Relaxed structures from a DFT study of an adlayer of NO on Al-terminated Ni2Al3(10-11)

They can include metastable forms and reference structures, such as a clean host or a free molecule. Learned potentials proposed many of the starting structures, and made any amorphous part.

A slab (Al60NNi30O), relaxed in rev-vdW-DF2 with the first 50 atoms held:
92
Lattice="11.7163 0 0 -5.5533 10.3166 0 0 0 25" pbc="T T F"
Al 5.361 1.13 6
Al 1.908 3.193 6
Al -1.546 5.256 6
Al 6.716 7.32 6
Al 3.262 9.383 6
Al 2.685 0.572 6.107
Al 8.154 1.882 6.054
Al -0.769 2.635 6.107
Al 4.7 3.946 6.054
Al 7.493 4.698 6.107
Al 1.246 6.009 6.054
Al 4.039 6.762 6.107
Al -2.208 8.072 6.054
Al 0.585 8.825 6.107
Al 6.055 10.136 6.054
Ni 9.837 0.777 7.418
Ni 6.383 2.841 7.418
Ni 2.929 4.904 7.418
Ni -0.524 6.967 7.418
Ni -3.978 9.031 7.418
Ni 7.162 0.221 7.528
Ni 3.708 2.284 7.528
Ni 0.254 4.348 7.528
Ni -3.2 6.411 7.528
Ni 5.063 8.474 7.528
Al 2.598 0.427 8.839
Al -0.856 2.49 8.839
Al 7.407 4.553 8.839
Al 3.953 6.617 8.839
Al 0.499 8.68 8.839
Al 5.391 1.179 8.892
Al 8.184 1.932 8.946
Al 1.937 3.243 8.892
Al 4.73 3.995 8.946
Al -1.517 5.306 8.892
Al 1.276 6.059 8.946
Al 6.746 7.369 8.892
Al -2.178 8.122 8.946
Al 3.292 9.433 8.892
Al 6.085 10.185 8.946
Ni 7.074 0.074 10.257
Ni 3.62 2.138 10.257
Ni 0.166 4.201 10.257
Ni -3.287 6.264 10.257
Ni 4.975 8.328 10.257
Ni 0.945 1.582 10.366
Ni 9.207 3.645 10.366
Ni 5.753 5.708 10.366
Ni 2.299 7.771 10.366
Ni -1.155 9.835 10.366
Al 8.091 1.787 11.625
Al 4.65 3.857 11.637
Al -2.252 7.984 11.647
Al 6.011 10.059 11.641
Al 2.614 0.46 11.728
Al -0.839 2.519 11.723
Al 7.413 4.575 11.698
Al 1.194 5.914 11.663
Al 3.976 6.641 11.694
Al 0.502 8.689 11.716
Al 5.409 1.214 11.76
Al 1.959 3.29 11.779
Al -1.5 5.344 11.787
Al 6.775 7.414 11.761
Al 3.317 9.468 11.76
Ni 9.053 3.436 13.144
Ni 3.015 5.006 13.215
Ni 5.677 5.534 13.168
Ni 2.215 7.611 13.18
Ni -1.271 9.653 13.194
Ni 9.865 0.824 13.252
Ni 0.83 1.426 13.252
Ni 6.396 2.917 13.255
Ni -0.453 7.013 13.323
Ni -3.918 9.105 13.263
Al 7.956 1.602 14.396
Al 4.559 3.76 14.445
Al -2.328 7.828 14.448
Al 5.888 9.818 14.406
Al 2.682 0.594 14.516
Al 5.286 1.144 14.459
Al -0.85 2.544 14.5
Al 1.964 3.185 14.499
Al 7.533 4.706 14.463
Al -1.569 5.221 14.507
Al 1.223 5.87 14.496
Al 4.117 6.827 14.451
Al 6.766 7.262 14.463
Al 0.616 8.909 14.469
Al 3.241 9.358 14.483
N -0.523 4.043 15.53
O 0.982 4.388 15.59

A slab (Al60NNi30O), relaxed in rev-vdW-DF2 with the first 50 atoms held:
92
Lattice="11.7163 0 0 -5.5533 10.3166 0 0 0 25" pbc="T T F"
Al 5.361 1.13 6
Al 1.908 3.193 6
Al -1.546 5.256 6
Al 6.716 7.32 6
Al 3.262 9.383 6
Al 2.685 0.572 6.107
Al 8.154 1.882 6.054
Al -0.769 2.635 6.107
Al 4.7 3.946 6.054
Al 7.493 4.698 6.107
Al 1.246 6.009 6.054
Al 4.039 6.762 6.107
Al -2.208 8.072 6.054
Al 0.585 8.825 6.107
Al 6.055 10.136 6.054
Ni 9.837 0.777 7.418
Ni 6.383 2.841 7.418
Ni 2.929 4.904 7.418
Ni -0.524 6.967 7.418
Ni -3.978 9.031 7.418
Ni 7.162 0.221 7.528
Ni 3.708 2.284 7.528
Ni 0.254 4.348 7.528
Ni -3.2 6.411 7.528
Ni 5.063 8.474 7.528
Al 2.598 0.427 8.839
Al -0.856 2.49 8.839
Al 7.407 4.553 8.839
Al 3.953 6.617 8.839
Al 0.499 8.68 8.839
Al 5.391 1.179 8.892
Al 8.184 1.932 8.946
Al 1.937 3.243 8.892
Al 4.73 3.995 8.946
Al -1.517 5.306 8.892
Al 1.276 6.059 8.946
Al 6.746 7.369 8.892
Al -2.178 8.122 8.946
Al 3.292 9.433 8.892
Al 6.085 10.185 8.946
Ni 7.074 0.074 10.257
Ni 3.62 2.138 10.257
Ni 0.166 4.201 10.257
Ni -3.287 6.264 10.257
Ni 4.975 8.328 10.257
Ni 0.945 1.582 10.366
Ni 9.207 3.645 10.366
Ni 5.753 5.708 10.366
Ni 2.299 7.771 10.366
Ni -1.155 9.835 10.366
Al 8.091 1.792 11.626
Al 4.653 3.86 11.634
Al 6.004 10.061 11.649
Al 2.608 0.456 11.725
Al -0.836 2.521 11.721
Al 7.417 4.581 11.707
Al 1.201 5.912 11.663
Al 3.978 6.646 11.695
Al -2.253 7.976 11.651
Al 0.497 8.684 11.706
Al 5.407 1.212 11.762
Al 1.97 3.286 11.776
Al -1.487 5.334 11.791
Al 6.775 7.417 11.758
Al 3.311 9.47 11.763
Ni 9.073 3.442 13.153
Ni 3.028 5.013 13.203
Ni 5.677 5.535 13.175
Ni 2.205 7.611 13.179
Ni -1.275 9.655 13.182
Ni 9.857 0.829 13.264
Ni 0.818 1.423 13.268
Ni 6.394 2.919 13.253
Ni -0.469 7.017 13.311
Ni -3.924 9.106 13.27
Al 7.942 1.595 14.398
Al 4.54 3.751 14.434
Al 5.884 9.824 14.42
Al 2.688 0.595 14.514
Al 5.279 1.145 14.464
Al -0.849 2.585 14.48
Al 1.93 3.194 14.502
Al 7.515 4.693 14.483
Al -1.609 5.235 14.51
Al 1.212 5.893 14.507
Al 4.105 6.819 14.452
Al 6.762 7.262 14.458
Al -2.324 7.838 14.456
Al 0.612 8.918 14.453
Al 3.24 9.352 14.485
N 0.872 4.373 15.514
O -0.64 4.029 15.612

A slab (Al60N5Ni30O5), relaxed in rev-vdW-DF2 with the first 50 atoms held:
100
Lattice="11.7163 0 0 -5.5533 10.3166 0 0 0 25" pbc="T T F"
Al 5.361 1.13 6
Al 1.908 3.193 6
Al -1.546 5.256 6
Al 6.716 7.32 6
Al 3.262 9.383 6
Al 2.685 0.572 6.107
Al 8.154 1.882 6.054
Al -0.769 2.635 6.107
Al 4.7 3.946 6.054
Al 7.493 4.698 6.107
Al 1.246 6.009 6.054
Al 4.039 6.762 6.107
Al -2.208 8.072 6.054
Al 0.585 8.825 6.107
Al 6.055 10.136 6.054
Ni 9.837 0.777 7.418
Ni 6.383 2.841 7.418
Ni 2.929 4.904 7.418
Ni -0.524 6.967 7.418
Ni -3.978 9.031 7.418
Ni 7.162 0.221 7.528
Ni 3.708 2.284 7.528
Ni 0.254 4.348 7.528
Ni -3.2 6.411 7.528
Ni 5.063 8.474 7.528
Al 2.598 0.427 8.839
Al -0.856 2.49 8.839
Al 7.407 4.553 8.839
Al 3.953 6.617 8.839
Al 0.499 8.68 8.839
Al 5.391 1.179 8.892
Al 8.184 1.932 8.946
Al 1.937 3.243 8.892
Al 4.73 3.995 8.946
Al -1.517 5.306 8.892
Al 1.276 6.059 8.946
Al 6.746 7.369 8.892
Al -2.178 8.122 8.946
Al 3.292 9.433 8.892
Al 6.085 10.185 8.946
Ni 7.074 0.074 10.257
Ni 3.62 2.138 10.257
Ni 0.166 4.201 10.257
Ni -3.287 6.264 10.257
Ni 4.975 8.328 10.257
Ni 0.945 1.582 10.366
Ni 9.207 3.645 10.366
Ni 5.753 5.708 10.366
Ni 2.299 7.771 10.366
Ni -1.155 9.835 10.366
Al 8.085 1.762 11.648
Al 1.173 5.923 11.646
Al -2.264 7.949 11.637
Al 2.625 0.48 11.689
Al -0.834 2.501 11.697
Al 4.658 3.859 11.661
Al 7.406 4.553 11.712
Al 3.983 6.671 11.697
Al 0.496 8.687 11.702
Al 6.013 10.045 11.65
Al 5.391 1.209 11.815
Al 1.969 3.31 11.78
Al -1.511 5.308 11.825
Al 6.775 7.411 11.78
Al 3.312 9.472 11.792
Ni 9.087 3.417 13.069
Ni 3 5.043 13.131
Ni 2.168 7.645 13.124
Ni -3.925 9.128 13.135
Ni -1.279 9.643 13.066
Ni 9.94 0.815 13.213
Ni 0.911 1.475 13.202
Ni 5.692 5.59 13.22
Ni 6.411 2.855 13.296
Ni -0.518 6.989 13.292
Al 2.661 0.469 14.448
Al 8.136 1.775 14.484
Al -0.818 2.541 14.47
Al 1.952 3.248 14.527
Al 4.638 3.846 14.479
Al 7.458 4.591 14.479
Al 1.212 5.904 14.455
Al 3.974 6.663 14.492
Al 6.747 7.377 14.53
Al -2.279 7.993 14.465
Al 0.531 8.729 14.47
Al 3.281 9.39 14.53
Al 6.03 10.025 14.47
Al 5.345 1.071 14.571
Al -1.57 5.212 14.577
N 3.486 2.822 15.482
N -0.458 4.023 15.482
N 8.577 5.625 15.495
N 4.334 8.18 15.459
N 0.87 10.204 15.518
O 7.888 0.307 15.572
O 3.802 1.335 15.6
O 0.997 4.461 15.579
O -3.459 7.112 15.584
O 5.801 8.575 15.61

A slab (Al60N5Ni30O5), relaxed in rev-vdW-DF2 with the first 50 atoms held:
100
Lattice="11.7163 0 0 -5.5533 10.3166 0 0 0 25" pbc="T T F"
Al 5.361 1.13 6
Al 1.908 3.193 6
Al -1.546 5.256 6
Al 6.716 7.32 6
Al 3.262 9.383 6
Al 2.685 0.572 6.107
Al 8.154 1.882 6.054
Al -0.769 2.635 6.107
Al 4.7 3.946 6.054
Al 7.493 4.698 6.107
Al 1.246 6.009 6.054
Al 4.039 6.762 6.107
Al -2.208 8.072 6.054
Al 0.585 8.825 6.107
Al 6.055 10.136 6.054
Ni 9.837 0.777 7.418
Ni 6.383 2.841 7.418
Ni 2.929 4.904 7.418
Ni -0.524 6.967 7.418
Ni -3.978 9.031 7.418
Ni 7.162 0.221 7.528
Ni 3.708 2.284 7.528
Ni 0.254 4.348 7.528
Ni -3.2 6.411 7.528
Ni 5.063 8.474 7.528
Al 2.598 0.427 8.839
Al -0.856 2.49 8.839
Al 7.407 4.553 8.839
Al 3.953 6.617 8.839
Al 0.499 8.68 8.839
Al 5.391 1.179 8.892
Al 8.184 1.932 8.946
Al 1.937 3.243 8.892
Al 4.73 3.995 8.946
Al -1.517 5.306 8.892
Al 1.276 6.059 8.946
Al 6.746 7.369 8.892
Al -2.178 8.122 8.946
Al 3.292 9.433 8.892
Al 6.085 10.185 8.946
Ni 7.074 0.074 10.257
Ni 3.62 2.138 10.257
Ni 0.166 4.201 10.257
Ni -3.287 6.264 10.257
Ni 4.975 8.328 10.257
Ni 0.945 1.582 10.366
Ni 9.207 3.645 10.366
Ni 5.753 5.708 10.366
Ni 2.299 7.771 10.366
Ni -1.155 9.835 10.366
Al 4.629 3.856 11.64
Al 1.182 5.896 11.626
Al -2.237 7.961 11.65
Al 2.62 0.442 11.714
Al 8.078 1.792 11.656
Al -0.861 2.486 11.714
Al 7.402 4.58 11.699
Al 3.98 6.668 11.678
Al 0.522 8.701 11.689
Al 6.018 10.045 11.672
Al 5.409 1.213 11.806
Al 1.954 3.276 11.784
Al -1.512 5.325 11.802
Al 6.777 7.415 11.803
Al 3.319 9.472 11.8
Ni 9.059 3.485 13.135
Ni 2.969 4.995 13.127
Ni 5.615 5.592 13.119
Ni 2.21 7.604 13.056
Ni -1.189 9.635 13.137
Ni 0.872 1.451 13.232
Ni 6.361 2.958 13.207
Ni -0.44 6.989 13.203
Ni -3.861 9.085 13.222
Ni 9.863 0.811 13.292
Al 3.976 6.687 14.432
Al 0.563 8.726 14.443
Al 2.635 0.456 14.508
Al 5.355 1.133 14.544
Al 8.076 1.78 14.481
Al -0.837 2.549 14.487
Al 1.938 3.249 14.534
Al 4.62 3.878 14.469
Al 7.43 4.595 14.481
Al -1.538 5.255 14.535
Al 1.214 5.9 14.452
Al -2.23 7.951 14.479
Al 5.998 10.011 14.491
Al 6.725 7.311 14.554
Al 3.235 9.328 14.556
N 6.931 0.726 15.45
N 3.783 1.505 15.471
N -0.474 4.055 15.465
N 7.785 6.091 15.48
N 5.62 8.503 15.464
O 3.446 2.986 15.596
O 0.992 4.455 15.603
O -2.461 6.494 15.588
O 4.153 8.094 15.614
O 1.717 9.559 15.619

A slab (Al60N5Ni30O5), relaxed in rev-vdW-DF2 with the first 50 atoms held:
100
Lattice="11.7163 0 0 -5.5533 10.3166 0 0 0 25" pbc="T T F"
Al 5.361 1.13 6
Al 1.908 3.193 6
Al -1.546 5.256 6
Al 6.716 7.32 6
Al 3.262 9.383 6
Al 2.685 0.572 6.107
Al 8.154 1.882 6.054
Al -0.769 2.635 6.107
Al 4.7 3.946 6.054
Al 7.493 4.698 6.107
Al 1.246 6.009 6.054
Al 4.039 6.762 6.107
Al -2.208 8.072 6.054
Al 0.585 8.825 6.107
Al 6.055 10.136 6.054
Ni 9.837 0.777 7.418
Ni 6.383 2.841 7.418
Ni 2.929 4.904 7.418
Ni -0.524 6.967 7.418
Ni -3.978 9.031 7.418
Ni 7.162 0.221 7.528
Ni 3.708 2.284 7.528
Ni 0.254 4.348 7.528
Ni -3.2 6.411 7.528
Ni 5.063 8.474 7.528
Al 2.598 0.427 8.839
Al -0.856 2.49 8.839
Al 7.407 4.553 8.839
Al 3.953 6.617 8.839
Al 0.499 8.68 8.839
Al 5.391 1.179 8.892
Al 8.184 1.932 8.946
Al 1.937 3.243 8.892
Al 4.73 3.995 8.946
Al -1.517 5.306 8.892
Al 1.276 6.059 8.946
Al 6.746 7.369 8.892
Al -2.178 8.122 8.946
Al 3.292 9.433 8.892
Al 6.085 10.185 8.946
Ni 7.074 0.074 10.257
Ni 3.62 2.138 10.257
Ni 0.166 4.201 10.257
Ni -3.287 6.264 10.257
Ni 4.975 8.328 10.257
Ni 0.945 1.582 10.366
Ni 9.207 3.645 10.366
Ni 5.753 5.708 10.366
Ni 2.299 7.771 10.366
Ni -1.155 9.835 10.366
Al 4.636 3.857 11.644
Al 1.186 5.886 11.639
Al 5.989 10.019 11.646
Al 2.625 0.442 11.7
Al 8.113 1.801 11.657
Al -0.853 2.494 11.716
Al 7.439 4.612 11.703
Al 3.945 6.621 11.697
Al -2.256 7.983 11.655
Al 0.52 8.733 11.689
Al 5.431 1.24 11.785
Al 1.957 3.243 11.818
Al -1.488 5.351 11.78
Al 6.755 7.407 11.797
Al 3.293 9.464 11.814
Ni 0.847 1.36 13.077
Ni 6.47 2.98 13.125
Ni 5.609 5.571 13.127
Ni -0.478 7.069 13.144
Ni 2.17 7.589 13.061
Ni 9.151 3.527 13.224
Ni -3.885 9.063 13.221
Ni -1.209 9.724 13.212
Ni 9.875 0.792 13.295
Ni 2.913 4.933 13.279
Al 0.56 8.727 14.449
Al 2.627 0.499 14.457
Al 5.393 1.177 14.53
Al 8.085 1.775 14.469
Al -0.813 2.523 14.488
Al 4.642 3.843 14.46
Al 7.413 4.587 14.506
Al -1.519 5.312 14.531
Al 1.171 5.934 14.467
Al 3.974 6.667 14.46
Al 6.727 7.313 14.53
Al -2.24 7.962 14.485
Al 6.026 10.013 14.477
Al 1.872 3.145 14.567
Al 3.241 9.323 14.572
N 4.266 2.341 15.444
N 6.944 0.734 15.457
N 0.318 3.543 15.512
N 7.781 6.108 15.465
N 4.316 8.134 15.517
O 2.81 1.91 15.616
O -0.003 5.027 15.577
O -2.467 6.504 15.615
O 5.782 8.549 15.57
O 1.706 9.565 15.614

A slab (Al60N5Ni30O5), relaxed in rev-vdW-DF2 with the first 50 atoms held:
100
Lattice="11.7163 0 0 -5.5533 10.3166 0 0 0 25" pbc="T T F"
Al 5.361 1.13 6
Al 1.908 3.193 6
Al -1.546 5.256 6
Al 6.716 7.32 6
Al 3.262 9.383 6
Al 2.685 0.572 6.107
Al 8.154 1.882 6.054
Al -0.769 2.635 6.107
Al 4.7 3.946 6.054
Al 7.493 4.698 6.107
Al 1.246 6.009 6.054
Al 4.039 6.762 6.107
Al -2.208 8.072 6.054
Al 0.585 8.825 6.107
Al 6.055 10.136 6.054
Ni 9.837 0.777 7.418
Ni 6.383 2.841 7.418
Ni 2.929 4.904 7.418
Ni -0.524 6.967 7.418
Ni -3.978 9.031 7.418
Ni 7.162 0.221 7.528
Ni 3.708 2.284 7.528
Ni 0.254 4.348 7.528
Ni -3.2 6.411 7.528
Ni 5.063 8.474 7.528
Al 2.598 0.427 8.839
Al -0.856 2.49 8.839
Al 7.407 4.553 8.839
Al 3.953 6.617 8.839
Al 0.499 8.68 8.839
Al 5.391 1.179 8.892
Al 8.184 1.932 8.946
Al 1.937 3.243 8.892
Al 4.73 3.995 8.946
Al -1.517 5.306 8.892
Al 1.276 6.059 8.946
Al 6.746 7.369 8.892
Al -2.178 8.122 8.946
Al 3.292 9.433 8.892
Al 6.085 10.185 8.946
Ni 7.074 0.074 10.257
Ni 3.62 2.138 10.257
Ni 0.166 4.201 10.257
Ni -3.287 6.264 10.257
Ni 4.975 8.328 10.257
Ni 0.945 1.582 10.366
Ni 9.207 3.645 10.366
Ni 5.753 5.708 10.366
Ni 2.299 7.771 10.366
Ni -1.155 9.835 10.366
Al 4.634 3.854 11.635
Al 1.18 5.893 11.626
Al 2.619 0.44 11.71
Al 8.082 1.794 11.655
Al -0.857 2.487 11.719
Al 7.406 4.579 11.697
Al 3.975 6.661 11.672
Al -2.238 7.957 11.651
Al 0.519 8.696 11.685
Al 6.01 10.048 11.674
Al 5.41 1.212 11.803
Al 1.962 3.278 11.782
Al -1.512 5.324 11.805
Al 6.768 7.423 11.793
Al 3.304 9.473 11.814
Ni 9.064 3.482 13.143
Ni 2.977 4.998 13.122
Ni 5.629 5.593 13.107
Ni 2.19 7.595 13.05
Ni -1.191 9.635 13.133
Ni 0.886 1.46 13.232
Ni 6.37 2.957 13.2
Ni -0.447 6.988 13.205
Ni -3.877 9.084 13.229
Ni 9.887 0.8 13.307
Al 3.987 6.666 14.441
Al 0.57 8.727 14.437
Al 2.652 0.466 14.496
Al 5.361 1.137 14.542
Al 8.082 1.778 14.48
Al -0.826 2.547 14.497
Al 1.946 3.258 14.536
Al 4.625 3.869 14.452
Al 7.429 4.6 14.48
Al -1.536 5.258 14.542
Al 1.221 5.908 14.455
Al 6.734 7.32 14.537
Al -2.224 7.952 14.481
Al 6.022 10.002 14.488
Al 3.245 9.325 14.574
N 6.933 0.73 15.448
N 3.791 1.513 15.469
N -0.464 4.061 15.464
N 7.778 6.108 15.473
N 4.321 8.128 15.509
O 3.455 2.992 15.597
O 1.001 4.464 15.608
O -2.464 6.499 15.6
O 5.785 8.546 15.588
O 1.709 9.564 15.618

A slab (Al60N7Ni30O7), relaxed in rev-vdW-DF2 with the first 50 atoms held:
104
Lattice="11.7163 0 0 -5.5533 10.3166 0 0 0 25" pbc="T T F"
Al 5.361 1.13 6
Al 1.908 3.193 6
Al -1.546 5.256 6
Al 6.716 7.32 6
Al 3.262 9.383 6
Al 2.685 0.572 6.107
Al 8.154 1.882 6.054
Al -0.769 2.635 6.107
Al 4.7 3.946 6.054
Al 7.493 4.698 6.107
Al 1.246 6.009 6.054
Al 4.039 6.762 6.107
Al -2.208 8.072 6.054
Al 0.585 8.825 6.107
Al 6.055 10.136 6.054
Ni 9.837 0.777 7.418
Ni 6.383 2.841 7.418
Ni 2.929 4.904 7.418
Ni -0.524 6.967 7.418
Ni -3.978 9.031 7.418
Ni 7.162 0.221 7.528
Ni 3.708 2.284 7.528
Ni 0.254 4.348 7.528
Ni -3.2 6.411 7.528
Ni 5.063 8.474 7.528
Al 2.598 0.427 8.839
Al -0.856 2.49 8.839
Al 7.407 4.553 8.839
Al 3.953 6.617 8.839
Al 0.499 8.68 8.839
Al 5.391 1.179 8.892
Al 8.184 1.932 8.946
Al 1.937 3.243 8.892
Al 4.73 3.995 8.946
Al -1.517 5.306 8.892
Al 1.276 6.059 8.946
Al 6.746 7.369 8.892
Al -2.178 8.122 8.946
Al 3.292 9.433 8.892
Al 6.085 10.185 8.946
Ni 7.074 0.074 10.257
Ni 3.62 2.138 10.257
Ni 0.166 4.201 10.257
Ni -3.287 6.264 10.257
Ni 4.975 8.328 10.257
Ni 0.945 1.582 10.366
Ni 9.207 3.645 10.366
Ni 5.753 5.708 10.366
Ni 2.299 7.771 10.366
Ni -1.155 9.835 10.366
Al -2.291 7.978 11.648
Al 2.609 0.411 11.683
Al 8.103 1.795 11.662
Al -0.858 2.535 11.684
Al 4.627 3.796 11.698
Al 7.431 4.536 11.698
Al 1.218 5.913 11.66
Al 3.944 6.632 11.702
Al 0.514 8.718 11.691
Al 5.971 9.997 11.681
Al 5.419 1.202 11.797
Al -1.477 5.366 11.751
Al 3.301 9.496 11.777
Al 1.965 3.308 11.857
Al 6.771 7.399 11.863
Ni 0.834 1.399 12.926
Ni 5.651 5.481 12.954
Ni 2.206 7.644 13.14
Ni -1.295 9.655 13.099
Ni 9.908 0.904 13.175
Ni 9.141 3.525 13.179
Ni -0.435 7.086 13.183
Ni 6.461 2.885 13.263
Ni 3.03 4.978 13.303
Ni -3.992 9.115 13.302
Al -1.494 5.311 14.417
Al 1.135 5.809 14.441
Al -2.288 7.872 14.44
Al 2.661 0.528 14.505
Al 5.396 1.087 14.51
Al 8.139 1.827 14.501
Al 7.452 4.792 14.545
Al 4.079 6.746 14.539
Al 0.553 8.732 14.484
Al 3.246 9.48 14.487
Al -0.642 2.588 14.552
N 1.33 1.894 14.748
Al 5.924 10.154 14.681
Al 4.859 3.873 14.757
N 5.913 6.184 14.768
N -0.156 4.28 15.137
N -3.028 6.064 15.109
Al 6.923 7.72 15.146
Al 2.187 3.526 15.19
N 4.34 8.343 15.412
O 3.905 1.396 15.545
N 0.92 10.238 15.472
O 7.919 0.372 15.61
O 0.203 1.367 15.722
O 6.025 4.967 15.762
N 3.769 2.879 15.886
O 1.06 4.748 16.011
O -3.207 7.344 16.02
O 5.69 8.812 15.972

A slab (Al60N7Ni30O7), relaxed in rev-vdW-DF2 with the first 50 atoms held:
104
Lattice="11.7163 0 0 -5.5533 10.3166 0 0 0 25" pbc="T T F"
Al 5.361 1.13 6
Al 1.908 3.193 6
Al -1.546 5.256 6
Al 6.716 7.32 6
Al 3.262 9.383 6
Al 2.685 0.572 6.107
Al 8.154 1.882 6.054
Al -0.769 2.635 6.107
Al 4.7 3.946 6.054
Al 7.493 4.698 6.107
Al 1.246 6.009 6.054
Al 4.039 6.762 6.107
Al -2.208 8.072 6.054
Al 0.585 8.825 6.107
Al 6.055 10.136 6.054
Ni 9.837 0.777 7.418
Ni 6.383 2.841 7.418
Ni 2.929 4.904 7.418
Ni -0.524 6.967 7.418
Ni -3.978 9.031 7.418
Ni 7.162 0.221 7.528
Ni 3.708 2.284 7.528
Ni 0.254 4.348 7.528
Ni -3.2 6.411 7.528
Ni 5.063 8.474 7.528
Al 2.598 0.427 8.839
Al -0.856 2.49 8.839
Al 7.407 4.553 8.839
Al 3.953 6.617 8.839
Al 0.499 8.68 8.839
Al 5.391 1.179 8.892
Al 8.184 1.932 8.946
Al 1.937 3.243 8.892
Al 4.73 3.995 8.946
Al -1.517 5.306 8.892
Al 1.276 6.059 8.946
Al 6.746 7.369 8.892
Al -2.178 8.122 8.946
Al 3.292 9.433 8.892
Al 6.085 10.185 8.946
Ni 7.074 0.074 10.257
Ni 3.62 2.138 10.257
Ni 0.166 4.201 10.257
Ni -3.287 6.264 10.257
Ni 4.975 8.328 10.257
Ni 0.945 1.582 10.366
Ni 9.207 3.645 10.366
Ni 5.753 5.708 10.366
Ni 2.299 7.771 10.366
Ni -1.155 9.835 10.366
Al 8.091 1.793 11.639
Al 4.659 3.842 11.616
Al 2.625 0.426 11.702
Al -0.843 2.529 11.67
Al 7.426 4.564 11.696
Al 1.138 5.921 11.694
Al 4.016 6.745 11.749
Al -2.289 7.986 11.693
Al 0.501 8.701 11.706
Al 3.31 9.498 11.745
Al 5.978 10.017 11.689
Al 5.402 1.203 11.809
Al 1.974 3.3 11.78
Al 6.8 7.395 11.815
Al -1.534 5.317 11.861
Ni 0.875 1.444 12.966
Ni 3.04 5.034 12.973
Ni 9.916 0.903 13.137
Ni 5.663 5.544 13.126
Ni -0.52 7.084 13.099
Ni 2.188 7.603 13.12
Ni 6.449 2.871 13.166
Ni 9.161 3.437 13.194
Ni -1.271 9.701 13.195
Ni -4.016 9.174 13.319
Al 4.683 3.831 14.378
Al 7.417 4.598 14.43
Al 3.291 9.384 14.407
Al 2.691 0.594 14.542
Al 8.112 1.7 14.489
Al -0.553 2.73 14.477
Al 6.579 7.344 14.538
Al 0.564 8.77 14.535
Al 5.517 1.102 14.596
Al 3.769 6.534 14.706
Al -2.418 8.093 14.676
Al 5.929 10.159 14.681
Al 1.024 6.034 14.793
N 1.332 1.89 14.857
Al -1.548 5.145 14.936
N -0.98 6.953 15.03
N 1.694 10.17 15.031
N 0.158 4.345 15.202
Al 1.939 3.659 15.449
O 3.95 1.541 15.516
N 5.014 7.665 15.466
O 2.555 5.446 15.595
N 8.465 5.525 15.602
O -3.628 7.006 15.578
O 4.665 9.147 15.619
O 0.091 1.398 15.694
N 3.684 3.025 15.707
O 0.261 7.427 15.815
O 6.955 1.153 15.865

A slab (Al60N7Ni30O7), relaxed in rev-vdW-DF2 with the first 50 atoms held:
104
Lattice="11.7163 0 0 -5.5533 10.3166 0 0 0 25" pbc="T T F"
Al 5.361 1.13 6
Al 1.908 3.193 6
Al -1.546 5.256 6
Al 6.716 7.32 6
Al 3.262 9.383 6
Al 2.685 0.572 6.107
Al 8.154 1.882 6.054
Al -0.769 2.635 6.107
Al 4.7 3.946 6.054
Al 7.493 4.698 6.107
Al 1.246 6.009 6.054
Al 4.039 6.762 6.107
Al -2.208 8.072 6.054
Al 0.585 8.825 6.107
Al 6.055 10.136 6.054
Ni 9.837 0.777 7.418
Ni 6.383 2.841 7.418
Ni 2.929 4.904 7.418
Ni -0.524 6.967 7.418
Ni -3.978 9.031 7.418
Ni 7.162 0.221 7.528
Ni 3.708 2.284 7.528
Ni 0.254 4.348 7.528
Ni -3.2 6.411 7.528
Ni 5.063 8.474 7.528
Al 2.598 0.427 8.839
Al -0.856 2.49 8.839
Al 7.407 4.553 8.839
Al 3.953 6.617 8.839
Al 0.499 8.68 8.839
Al 5.391 1.179 8.892
Al 8.184 1.932 8.946
Al 1.937 3.243 8.892
Al 4.73 3.995 8.946
Al -1.517 5.306 8.892
Al 1.276 6.059 8.946
Al 6.746 7.369 8.892
Al -2.178 8.122 8.946
Al 3.292 9.433 8.892
Al 6.085 10.185 8.946
Ni 7.074 0.074 10.257
Ni 3.62 2.138 10.257
Ni 0.166 4.201 10.257
Ni -3.287 6.264 10.257
Ni 4.975 8.328 10.257
Ni 0.945 1.582 10.366
Ni 9.207 3.645 10.366
Ni 5.753 5.708 10.366
Ni 2.299 7.771 10.366
Ni -1.155 9.835 10.366
Al 2.65 0.45 11.68
Al 8.123 1.772 11.657
Al -0.853 2.507 11.675
Al 4.628 3.88 11.677
Al 7.419 4.561 11.698
Al 1.125 5.907 11.674
Al 3.943 6.627 11.694
Al -2.285 7.978 11.667
Al 0.499 8.698 11.689
Al 5.976 10.007 11.662
Al 5.424 1.249 11.751
Al 1.966 3.304 11.832
Al -1.53 5.314 11.84
Al 6.784 7.418 11.79
Al 3.289 9.45 11.823
Ni 0.866 1.39 12.935
Ni -0.55 7.082 13.091
Ni 2.14 7.569 13.062
Ni -1.221 9.703 13.129
Ni 9.916 0.841 13.163
Ni 6.443 2.925 13.223
Ni 9.16 3.456 13.174
Ni 5.674 5.634 13.197
Ni -3.917 9.165 13.22
Ni 2.925 4.999 13.261
Al 2.738 0.539 14.544
Al 5.463 1.103 14.452
Al 8.135 1.769 14.499
Al -0.632 2.568 14.494
Al 4.712 3.889 14.483
Al 7.419 4.615 14.463
Al 3.914 6.721 14.458
Al 6.65 7.438 14.53
Al 0.632 8.729 14.517
Al 3.201 9.51 14.573
Al 5.993 10.126 14.63
Al 1.095 5.919 14.701
Al -2.371 8.142 14.684
N 1.357 1.831 14.783
Al -1.651 5.232 14.828
N -0.077 4.276 15.042
N -0.951 6.981 15.029
N 6.892 0.06 15.076
Al 2.152 3.5 15.159
N 4.231 8.227 15.438
O 4.025 1.427 15.568
N 8.431 5.598 15.616
O -3.612 7.08 15.604
O 5.698 8.6 15.64
O 0.181 1.341 15.704
O 0.354 7.35 15.747
N 3.805 2.928 15.771
O 8.144 0.538 15.879
O 1.099 4.628 16.109
